Computed values

Within r2SCAN, orthorhombic BiCa3P (space group Pmmn) is found to have a band gap E_g neglecting spin-orbit coupling (r2SCAN) of 1.00 eV.

Within r2SCAN, rhombohedral HfCaO3 (space group R-3) is found to have an in-plane electron effective mass m*_ab of 0.64 m_e and an electron effective mass along the c axis of 0.68 m_e.